{"compound": "tetragonal AlBP₂", "space_group": "P4̄m2", "system": "uniaxially strained by -1% along [110]", "method": "PBEsol on HSE06 bands + spin-orbit coupling", "isotropic average of the electron mobility at room temperature [cm²/(V s)]": 570.0, "mean transverse electron mobility (⊥ to the loading axis, 300 K) [cm²/(V s)]": 678.3, "orientation-averaged mobility of holes at room temperature [cm²/(V s)]": 583.2, "longitudinal hole mobility μh (along the stress, T = 300 K) [cm²/(V s)]": 585.9}
{"compound": "orthorhombic AlGaZnSc", "space_group": "Pmmm", "method": "r2SCAN", "lowest Γ-point phonon frequency excluding acoustic modes (imaginary reported as negative) [cm⁻¹]": 124.3}
{"compound": "AgAlTe2O8", "space_group": "C2/m", "method": "PBEsol", "lowest Γ-point phonon frequency excluding acoustic modes (imaginary reported as negative) [cm⁻¹]": 43.01}
{"compound": "tetragonal Al₃PAs₂", "space_group": "I4̄m2", "method": "PET-MAD-S 1.6 (machine-learned potential)", "atomic volume [Å³ per atom]": 22.1}
{"compound": "orthorhombic Cr₃MnW₂", "space_group": "Amm2", "method": "MACE-MPA-0 (machine-learned potential)", "Hill-averaged shear modulus GH [GPa]": 99.98, "modulus of elasticity (Hill average) [GPa]": 265.2, "ν (Hill average)": 0.326, "polycrystalline longitudinal sound velocity [km/s]": 5.670, "S-wave velocity of the polycrystalline material [km/s]": 2.881, "θD from elastic constants [K]": 405.8}
{"compound": "orthorhombic CuSbS", "space_group": "Pmn2₁", "method": "r2SCAN", "formation energy per atom [eV atom⁻¹]": -0.15}
{"compound": "Li2CaBr4", "space_group": "C2/m", "method": "PBEsol", "atomic volume [Å³ per atom]": 27.8}
{"compound": "rhombohedral Ga₇P₂N₄Sb", "space_group": "R3m", "method": "r2SCAN", "formation energy per atom [eV atom⁻¹]": -0.22}